First-principles data

Zr4SiC2 in Cmcm, (023) surface; DFT (r2SCAN); surface energy: 2.0 J/m2
orthorhombic CaO₆Pt₃ in Cmmm, (001) surface plane; r2SCAN+rVV10 (remark: may be polar); surface energy: 1.8 J/m2